DFT results

Compound	Symmetry	Theory	Remark	Heat of formation [eV atom⁻¹]
InScN₂	P-4m2	DFT (LDA)	doubtful: it includes the strain energy of another functional's geometry	-1.0
HfNiSi2	Pmn21	DFT-PBEsol	-	-0.7
HgMnS2	R3m	DFT-PBEsol	not the ground state	-0.3
CaAl₂C₂	P2/m	DFT-PBEsol	-	0.2
Cd₄Sb₂Se	P-6m2	r2SCAN+D4	doubtful: it includes the strain energy of another functional's geometry	-0.1
ScB₂AlN₄	P-42m	DFT-PBEsol	-	-0.9
Pb₂TiZrO₆	Fm-3m	DFT-PBE	-	-2.4
Pd₃Ni₃Sn₂	Pmm2	SevenNet-l3i5 (machine-learned potential)	-	-0.3